First-principles data

| crystal | symmetry | system | functional | remark | electronic DOS in a window of about ±0.4 eV centered on the Fermi energy [states/eV per atom] |
|---|---|---|---|---|---|
| Ga2SbI | P3m1 | - | rVV10 | doubtful | 0.281 |
| intermetallic RuCuAl2 | Cmmm | -1.5% (100) biaxial strain | SCAN | - | 0.282 |